{"compound": "KHSeO3", "space_group": "P-1", "method": "r2SCAN", "isochoric specific heat at 298 K [J/(g K)]": 0.629}
{"compound": "Ba3TiS5", "space_group": "I4/mcm", "method": "r2SCAN+rVV10", "isochoric specific heat at 298 K [J/(g K)]": 0.334}
{"compound": "Ba5(AsO4)3Cl", "space_group": "P63/m", "method": "r2SCAN", "isochoric specific heat at 298 K [J/(g K)]": 0.366}
{"compound": "Ca1 H12 O12 P6 Sn1", "space_group": "R-3, no. 148", "method": "r2SCAN+rVV10", "isochoric specific heat at 298 K [J/(g K)]": 0.748}
{"compound": "Cs2P2S6", "space_group": "Immm", "method": "r2SCAN+rVV10", "isochoric specific heat at 298 K [J/(g K)]": 0.416}
{"compound": "KTbS2", "space_group": "R-3m", "method": "r2SCAN+rVV10", "isochoric specific heat at 298 K [J/(g K)]": 0.357}
{"compound": "orthorhombic monopotassium phosphate", "method": "r2SCAN", "isochoric specific heat at 298 K [J/(g K)]": 0.801}
{"compound": "Sr3Al3NbSi2O14", "space_group": "P321", "method": "r2SCAN", "isochoric specific heat at 298 K [J/(g K)]": 0.556}